When a Si dangling bond (backed by three O) with added NH2 near the interface of SiO2 on Si0.75Ge0.25(001) strained to Si (z = 3.6 Å into amorphous SiO$_{2}$, with z = 0 at interface 2) is calculated with HISS (remark: one site in one model; shallow levels aren't counted; a lower structure may be missing), the stable charge state for E$_{F}$ from E$_{V}$ to E$_{C}$ in Si$_{0.75}$Ge$_{0.25}$ is 0.00 e.